Crystal & Space group & Functional & Electron effective mass m* [mₑ] \\
\hline
CdCl$_{6}$CsRbSn & R3 & vdW-DF3-opt2 & 0.37 \\
As$_{2}$CaK$_{2}$Mg & P$\bar{4}$m2 & PBEsol & 0.17 \\
SnGe2Br6 & C2/m & rVV10 & 0.37 \\
AlIn$_{2}$O$_{6}$Sc & C2/m & r2SCAN & 0.33 \\
BiLi$_{2}$SbTe$_{4}$ & P2/m & r²SCAN+D3(BJ) & 0.20 \\
S$_{2}$SnSr & Cm & vdW-DF & 0.22 \\
AgI$_{2}$K$_{2}$ORb & I4mm & r²SCAN+D3(BJ) & 0.39 \\
BrF$_{2}$K & P6$_{3}$/mmc & PBEsol & 1.04 \\